DFT results

| compound | symmetry | case | functional | remark | result |
|---|---|---|---|---|---|
| RhSi | Pnma | P trapped at a vacancy of Si, P next to 6 Rh and 2 Si | DFT-r2SCAN | - | Bader charge on P -0.08 e; P Bader volume 13.2 Å3 |
| bare InP(110) | - | surface P atom (bonded to 3 In, and to Si of the adsorbate; 0.4 Å below the adsorbate-free surface's top heavy atom) beside reacted SiCl4 (split into Cl3Si (on P) and Cl (on In)), coverage 0.68 per nm² | r2SCAN on r2SCAN+rVV10 geometries | other products may be lower | Q_Bader of P (ground state) -1.18 e; Bader charge on core-ionised P, counting the hole's positive charge -1.12 e |
| substitutional P on the Ta site in amorphous Ta40W35Si25 | - | site average | DFT-r2SCAN | a learned potential made the glass | Bader charge of P -1.17 e; Bader atomic volume of P 17.0 Å3; μ(P) 0 μ_B; shortest interatomic distance from P 2.44 Å |
| intermetallic Mo3Al | Pm-3n | phosphorus trapped by the aluminum vacancy, P in 12-fold Mo coordination | DFT-r2SCAN | - | Bader charge on P -1.11 e; P Bader volume 16.1 Å3 |
| Mo3Si (trimolybdenum silicide) | Pm-3n | P in an interstitial position (P_{i}), alternative low-energy site, P coordinated by 5 Mo and 2 Si, 1.22 Å from the nearest ideal Mo position, with host Mo displaced off-lattice | DFT-r2SCAN | - | Bader charge on P -1.08 e; P Bader volume 13.7 Å3 |
| 3C-gallium monophosphide | - | O-H pair (O_{P}–H_{i}), charge +2, atom: P with 4 Ga at 2.31 to 2.42 Å, 2.8 Å from the defect | DFT-r2SCAN | - | QTAIM atomic charge of P in the ground state -0.81 e; change in P Bader charge relative to the perfect crystal -0.01 e |
| titanium aluminum carbide Ti2AlC | P6_3/mmc | P in an interstitial position (P_{i}), ground-state configuration, P adjacent to 3 Al and 6 Ti | DFT-r2SCAN | - | Bader charge on P -2.49 e; P Bader volume 25.5 Å3 |
| wurtzite GaN | P63mc | Be on Ga's site next to P on N's site, charge +1, atom: P with 1 N at 1.89 Å, 1 Be at 2.14 Å and 3 Ga at 2.24 to 2.49 Å, part of the defect | DFT-r2SCAN | - | QTAIM atomic charge of P in the ground state -0.35 e |